DFT results

An O atom (bonded to N) of intact adsorbed N2O on (2×2)-O/Ru(0001) (0.25 ML, hcp hollow) (adsorbed at an areal density of 0.99/nm²) was studied in r2SCAN+rVV10 (remark: at best metastable, as a reacted form is lower), where its interatomic distance between bonded O and N atoms equals 1.18 Å and its vertical distance above the highest heavy atom of the adsorbate-free surface equals 3.2 Å.